{"formula": "Cu3S2", "sg": "P63/mmc", "xc": "r2SCAN, for the best-conducting or the mean polarisation", "lowest plasmon energy (best-conducting or mean polarization) [eV]": 1.72}
{"formula": "orthorhombic GaIrCa", "sg": "Pnma, orthorhombic", "case": "wavelength: 633, thickness: 10", "xc": "PBE, for the best-conducting or the mean polarisation", "lowest plasmon energy (best-conducting or mean polarization) [eV]": 13.18}
{"formula": "cubic Tl₇Sr", "sg": "Fm3̄m, cubic", "case": "wavelength: 532, thickness: 10", "xc": "PBEsol, for the best-conducting or the mean polarisation", "lowest plasmon energy (best-conducting or mean polarization) [eV]": 10.03}
{"formula": "hexagonal Laves phase Ir₂Mg", "xc": "r2SCAN, for the best-conducting or the mean polarisation", "remark": "above a zero of ε1 at 0.81 eV that is too damped to count", "lowest plasmon energy (best-conducting or mean polarization) [eV]": 16.74}